hybrid DFT (HSE06) predicts that monoclinic Eu2SiO4 has a HSE06 BTE mean free path Λ50 at 50% thermal conductivity accumulation at 300 K of 17.7 nm and a Γ_4ph/Γ_total of heat-carrying modes (300 K, BTE, HSE06) of 11.5 %. Boltzmann equation in the hybrid HSE06 gives Ca2BeN2 (I4/mmm, #139) a HSE06 BTE fraction of phonon thermal conductivity arising from intermode tunneling at 300 K of 1.22 %, a κL,max/κL,min at 300 K (HSE06, BTE) of 1.42, a LTC in the most thermally resistive direction at 300 K from the phonon Boltzmann equation at the HSE06 level of 11.00 W m-1 K-1, an average fractional linewidth Γ/ω at T = 300 K from the HSE06 phonon BTE of 1.27 % and a κl,avg (HSE06, T = 300 K) of 14.05 W m-1 K-1.